DFT results

| Crystal | Symmetry | Case | Theory | Remark | Substitution energy [eV] |
|---|---|---|---|---|---|
| Zr₂Cr₃Si | P6₃/mmc | Mn atom occupying a Cr lattice site (MnCr), 1 in 18 | r2SCAN+rVV10 | - | -0.39 |
| La₅Ir₂O₁₂ | C2/m | Ru atom occupying an Ir lattice site (RuIr), 1 in 4 | DFT (PBEsol) | doubtful: the cells may be in different spin or electronic states, so their differences needn't come from the stated change | -0.61 |
| L12 Ni3Sn | Pm-3m | V substituting for Sn, 1 in 8 | DFT-LDA | - | -0.14 |
| L12 MnNi3 | Pm-3m | Ti substituting for Mn, 1 in 8 | optPBE-vdW | doubtful: it includes the strain energy of another functional's geometry | -1.43 |
| Fe₆GaAl | P4/mmm | Ge atom occupying an Al lattice site (GeAl), 1 in 4 | r2SCAN+rVV10 | - | 0.29 |
| Ti₅NbC₃ | C2/m | Ag atom occupying a Ti lattice site (AgTi) (site 2 of 4), 1 in 20 | r2SCAN meta-GGA | - | 3.32 |
| HgZn₇S₇Te | Pm | In atom occupying a Zn lattice site (InZn) (site 7 of 7), 1 in 14 | SevenNet-l3i5 (machine-learned potential) | - | 0.64 |
| AgCu₁₉ | P1̄ | Li atom occupying a Cu lattice site (LiCu) (site 9 of 10), 1 in 38 | PET-OMat-S (machine-learned potential) | - | -0.23 |
| monoclinic indium niobate | - | Ag atom occupying a Nb lattice site (AgNb), 1 in 4 | mBEEF | doubtful: it includes the strain energy of another functional's geometry | 12.28 |
| SrRh2Ga2 | Cmme | Al substituting for Ga (4-fold site), 1 in 12 | r2SCAN+D3(BJ)-ATM | - | -0.15 |
| Hf₂Au₂In | P4₂/mnm | Pb atom occupying an In lattice site (PbIn), 1 in 8 | BEEF-vdW | doubtful: it includes the strain energy of another functional's geometry | 0.78 |
| In₃S₄ | I4₁/amd | Sn atom occupying an In lattice site (SnIn) (6-fold site), 1 in 12 | DFT (PBEsol) | - | 0.20 |
| MgC2 | P42/mnm | Pb substituting for Mg, 1 in 16 | rVV10 | doubtful: it includes the strain energy of another functional's geometry | 3.89 |
| BeAl₂SiN₄ | I4̄2m | Pb atom occupying an Al lattice site (PbAl), 1 in 16 | r2SCAN meta-GGA | - | 7.96 |
| SnNb2O6 | C2/c | Ta substituting for Nb, 1 in 8 | DFT (PBEsol) | - | -0.62 |
| In₂Al₂As₃Sb | P3m1 | Bi atom occupying a Sb lattice site (BiSb), 1 in 4 | PET-OMAD-S (machine-learned potential) | - | 0.52 |
| CsRb2Au3As2 | R-3m | Ag substituting for Au, 1 in 12 | r2SCAN+SOC | doubtful: it includes the strain energy of another functional's geometry | 0.30 |
| Pd₇SnP₂ | Fmmm | Zn atom occupying a Pd lattice site (ZnPd) (12-fold site), 1 in 21 | SevenNet-l3i5 (machine-learned potential) | - | 0.44 |
| Ti2Si3Nb2C7 | Cm | W substituting for Nb (site 2 of 2), 1 in 6 | r2SCAN meta-GGA | - | 0.96 |
| TaNbGe | Pnma | In substituting for Ge, 1 in 8 | optB88-vdW | doubtful: it includes the strain energy of another functional's geometry | 1.88 |
| ScIrRh6 | Fm-3m | Lu substituting for Sc, 1 in 4 | DFT (PBEsol) | - | 0.57 |
| WRh3 | P63/mmc | In substituting for W, 1 in 6 | r2SCAN meta-GGA | - | 0.11 |
| Pt3Sn2 | Cmcm | Cd substituting for Sn (7-fold site), 1 in 12 | r2SCAN+SOC | doubtful: it includes the strain energy of another functional's geometry | 0.96 |
| Ti₃Co₂Cu₃ | P6̄2m | Ag atom occupying a Cu lattice site (AgCu), 1 in 9 | DFT-LDA | doubtful: it includes the strain energy of another functional's geometry | 0.16 |